Computed values

Formula; Symmetry; Case; Functional; Remark; Result
rhombohedral cesium hexafluoroiodate(V) (CsIF6); R-3, #148; (11-20) surface plane, 16.2 Å film; HISS; -; calculated Eg 6.20 eV
tetragonal Zn4Au3PdBa2; P-4m2, #115; Ga at the Au position (GaAu) (4-fold site), 1 in 12; DFT-LDA; -; density of states within about 0.4 eV of the Fermi energy 0.464 states/eV per atom
AgAu3Sn; C2/c; neutral Sn vacancy, 30-atom cell, from the pure elements; HSE; doubtful: it includes the strain energy of another functional's geometry; energy of formation 0.58 eV
orthorhombic AlCuNi2(110) slab; Pmmm, #47; 8.2 Å film; HSE12s; -; calculated Eg 0.00 eV
monoclinic NbSi2C3; Cm, #8; N at the C position (NC) (next to 2 Nb and 2 Si), 1 in 15; TM; -; substitutional energy -1.89 eV
rhombohedral Cu2YMg2Ge2; R-3m, #166; In at the Ge position (InGe), 1 in 8; DFT-LDA; doubtful: it includes the strain energy of another functional's geometry; substitutional energy 0.92 eV
SrRhPdP2; I-4m2; -; r²SCAN+rVV10; -; atomic volume 16.9 Å³ per atom
orthorhombic Al4P3As; Amm2, #38; neutral P vacancy (VP) (site 1 of 4), 32-atom cell, from the pure elements; vdW-DF-C09; doubtful: it includes the strain energy of another functional's geometry; energy of formation 4.04 eV